Computed values

With r2SCAN+rVV10, we obtain for the SiH$_{3}$(NiPr$_{2}$) + bare siloxane-terminated α-quartz SiO$_{2}$(0001) system (associative (non-dissociative) adsorption at 0.70 nm⁻²) a closest-contact distance between adsorbate H and surface Si atoms not bonded to each other of 2.95 Å and a largest change in Si-H bond length on adsorption of -0.011 Å.

With r2SCAN, we obtain for an O atom (bonded to 3 In; 3.73 Å from the defect) at interstitial H (charge -1; as a hydroxyl; nearest metals Zn at 2.1 Å, Zn at 2.3 Å, Ga at 2.3 Å, In at 2.7 Å and In at 3.0 Å) in amorphous InGaZnO_x (In/Ga/Zn molar ratio 2/1/1) (remark: not checked against measurements; a learned potential made the glass; it may ionize in a larger cell; metals trap two of the electrons, and in HSE06 such forms are almost never as stable as charge +1; without the cell's charged background, about 0.2 eV higher per unit of positive charge; with the core hole its sign may differ) an initial-state O 1s core-level binding energy shift relative to the O average in the defect-free film of -0.98 eV and an initial-state O 1s core-level binding energy shift relative to the same atom in the defect-free structure of -0.14 eV.